{"compound": "Zn/InAlP2 (001) metal-semiconductor junction", "method": "r2SCAN meta-GGA", "interface energy [J m⁻²]": 0.425}
{"compound": "Au (111) deposited on InAs (111)A", "method": "r2SCAN+rVV10", "minimum atom–atom distance between film and substrate [Å]": 2.44, "interfacial dipole [eV]": 0.353}
{"compound": "TaB2 (0001) deposited on InSe (0001) (P-6m2)", "method": "r2SCAN+rVV10", "remark": "this method failed a lab check: work of separation", "work of separation [J m⁻²]": 1.86}
{"compound": "Rb2PtC2 (11-20) deposited on CuGaS2 (103)", "method": "r2SCAN+rVV10", "work of separation [J m⁻²]": 0.966, "minimum atom–atom distance between film and substrate [Å]": 2.07, "interfacial dipole [eV]": -2.63}
{"compound": "CoSi2 (111) deposited on RbAu (110)", "method": "r2SCAN+rVV10", "minimum atom–atom distance between film and substrate [Å]": 2.48, "interfacial dipole [eV]": 2.37}
{"compound": "Mg (0001) deposited on Hf (0001)", "method": "r2SCAN+rVV10", "work of separation [J m⁻²]": 2.71, "minimum atom–atom distance between film and substrate [Å]": 3.18, "contact potential [eV]": -0.746}
{"compound": "L12 YAl3", "system": "(221) surface plane", "method": "r2SCAN meta-GGA", "surface energy γ [J m⁻²]": 1.14}
{"compound": "Al0.9Ga0.1O1.5 on a GaN substrate", "method": "r2SCAN meta-GGA", "remark": "a learned potential made the glass", "mass density of the insulator [g/cm3]": 3.04, "electronic contribution to the insulator's dielectric constant": 2.66}